Simulation summary

Ni23Li2O24 (space group R-3m, No. 166); r2SCAN+U; ρ 6.54 g/cm^3; ΔE vs. competing phases 3 meV atom⁻¹
Be2Y2CaP4ON10 (space group P4bm, No. 100); PBEsol, at the ground state's structure; estimated energy separation from the Ce³⁺ 5d state to the conduction band minimum 0.36 eV
EuPt4Ge12 (space group Im-3); r²SCAN; ρ 9.23 g/cm^3; ΔE vs. competing phases 24 meV atom⁻¹; cohesive energy 4.57 eV atom⁻¹; D(EF) 0.54 per eV per atom
BiAl2Sb (space group I-42d, No. 122); r2SCAN+rVV10; volume per atom 30 Å3/atom
ZnBa2Si3 (space group P6/mmm, No. 191); r2SCAN+rVV10; shear modulus G 46 GPa; E 109 GPa
Ag2Mg3Si2 (space group I-42d, No. 122); r2SCAN+rVV10; volume per atom 18 Å3/atom
Ga2ZnSe2S2 (space group C2, No. 5); r2SCAN+rVV10; volume per atom 22 Å3/atom
V10BaO17 (space group C2/c, No. 15); r2SCAN+U (remark: the magnetic order is undecided); largest local moment 1.48 μB; volume magnetization μ0M 0.38 T; lowest energy among non-FM spin configurations, referenced to FM -19 meV per magnetic atom
Hf3Pb2C2 (space group C2/m); r²SCAN; weighted surface energy of the Wulff shape 0.36 J m⁻²; fractional area of the dominant set of symmetry-equivalent faces on the Wulff polyhedron 81 %; flatness of the minimum-surface-energy crystal shape 8.5; elongation ratio of the Wulff shape 1.03; Wulff shape sphericity Ψ 0.46
Ag3Ge5P6 (space group I-43m, No. 217), neutral Ag vacancy defect (Vac_Ag); r²SCAN; change in net magnetic moment per vacancy 0.00 μB
WNiP6 (space group C2/m), (001) surface; r²SCAN; WF 5.0 eV
Be4Sb2Te3 (space group I41/amd, No. 141); HSE; computed Eg 1.5 eV